DFT results

ferruccite (sodium tetrafluoroborate)
functional: HSE06@PBE
theoretical minimum vertical band gap: 10.58 eV

MgBeZn2S4 (space group I-42m)
functional: N12-SX
theoretical minimum vertical band gap: 4.390 eV

YLuH2O2S2 (space group Pm)
functional: HSE
theoretical minimum vertical band gap: 4.313 eV
hole conductivity effective mass (directional harmonic mean): 0.936 m0
median energy of optical transitions: 8.142 eV

In3Ga2AlP6 (space group Pm), +4.5% shear strain between [010] and [100]
functional: rSCAN
theoretical minimum vertical band gap: 1.444 eV

Ga2Al3NP4 (space group R3m)
functional: HSE
theoretical minimum vertical band gap: 1.125 eV

CrAl (space group Fd-3m)
functional: WC
theoretical minimum vertical band gap: 0.650 eV

Rb2CaPbBr6 (space group Fm-3m), on the lattice of Cs2CaPbBr6
functional: rSCAN
theoretical minimum vertical band gap: 4.157 eV

K4InBrCl4 (space group Cm), -2.4% biaxial strain in the (001) plane
functional: HSE
theoretical minimum vertical band gap: 3.997 eV

Ba2La2O5 (space group P2_1/c), +0.75% biaxial strain in the (001) plane
functional: HSE
theoretical minimum vertical band gap: 5.327 eV

PbGe2SeTe2 (space group I4/mmm)
functional: HISS
theoretical minimum vertical band gap: 0.961 eV

Ag4Zn2SnSiO8 (space group P1), -2.4% biaxial strain in the (100) plane
functional: GW (G0W0@r2SCAN)
theoretical minimum vertical band gap: 1.480 eV

YCu2BiO2Se2 (space group Cmm2)
functional: GW (G0W0@r2SCAN)
theoretical minimum vertical band gap: 1.838 eV

AgF2H (space group R-3m), at 8 GPa
functional: GLLB-SC
theoretical minimum vertical band gap: 3.751 eV

C3H6N8 (space group P-1), at 1.5 GPa
functional: DFT-LDA
theoretical minimum vertical band gap: 3.905 eV

YP5 (yttrium pentaphosphide) (space group P2_1/m), +1% uniaxial strain along [100]
functional: TASK
theoretical minimum vertical band gap: 1.272 eV

LaScO2Se (space group Cmcm), +1.2% uniaxial strain along [100]
functional: HSEsol
theoretical minimum vertical band gap: 3.094 eV